## TaMo (010) (No. 65), 6.9 Å film
DFT-PBEsol results
density of states within about 0.2 eV of the Fermi level: 0.954 states/eV per atom

## MnRhP4 (110) (No. 10), 9.7 Å film
DFT-PBEsol results
density of states within about 0.2 eV of the Fermi level: 0.478 states/eV per atom
spin polarisation near the Fermi level: -12.59 %
largest spin moment on one atom: 0.595 μB

## WNbSi4, (001) film, about 12 Å thick, with Al for the outermost Si
DFT-PBEsol results
density of states within about 0.2 eV of the Fermi level: 0.494 states/eV per atom

## ScCuSi (10-10) (No. 189), 11.0 Å film
PW91 results
density of states within about 0.2 eV of the Fermi level: 0.287 states/eV per atom

## Cu2Sb-type MnAlGe (100), 5.8 Å film
vdW-DF2 results
density of states within about 0.2 eV of the Fermi level: 0.820 states/eV per atom
spin polarisation near the Fermi level: -23.06 %
largest spin moment on one atom: 2.905 μB

## ζ-Fe2N-type W2C (001), 10.4 Å film
AM05 results
density of states within about 0.2 eV of the Fermi level: 0.632 states/eV per atom

## RuCoGeSi, (100) thin film, about 14 Å thick (on the ordered crystal's own axes), with Sn for the outermost Ge
DFT-r2SCAN results
density of states within about 0.2 eV of the Fermi level: 0.421 states/eV per atom
spin polarisation near the Fermi level: -3.39 %
largest spin moment on one atom: 1.012 μB

## TaVC2 (10-10) (No. 166), 5.3 Å film
DFT-PBEsol results
density of states within about 0.2 eV of the Fermi level: 0.490 states/eV per atom

## Mn2RuGe (Ama2), (100) surface, 6.1 Å film
RPBE results
density of states within about 0.2 eV of the Fermi level: 0.951 states/eV per atom
spin polarisation near the Fermi level: 20.43 %
largest spin moment on one atom: 3.178 μB

## 2H-LaBr2, two-dimensional (2D) nanosheet, 2 layers
DFT (LDA) results
density of states within about 0.2 eV of the Fermi level: 1.473 states/eV per atom

## TaVH (010) (No. 8), 8.1 Å film
DFT-PBEsol results
density of states within about 0.2 eV of the Fermi level: 0.864 states/eV per atom

## Ba2AlSb, (010) thin film, about 10 Å thick (on the ordered crystal's own axes), with As for the outermost Sb
DFT-PBEsol results
density of states within about 0.2 eV of the Fermi level: 0.899 states/eV per atom